monoclinic NbOBrI (#5), 2D slab, layer count 2; HSE06; calculated smallest direct gap: 1.826 eV
In2AlSb3 (P3m1); HSE06@PBE; calculated smallest direct gap: 0.786 eV